Within LDA, WZr2S3Se3 (P3m1) is found to have an electronic density of states near the Fermi level (within about 0.2 eV) of 0.255 states/eV per atom. Cd3ZnS3Se (R3m) was studied in r²SCAN, where its lowest q = 0 optical phonon frequency ν_opt (minus sign if imaginary) equals 50.65 cm-1, its average κ_L at 300 K equals 8.242 W/m·K, its κ_lat ⊥ c at 300 K equals 8.006 W/m·K, its lattice thermal conductivity parallel to c (300 K) equals 8.713 W/m·K and its direction-averaged lattice contribution to the thermal conductivity at 300 K with every element isotopically pure equals 8.442 W/m·K.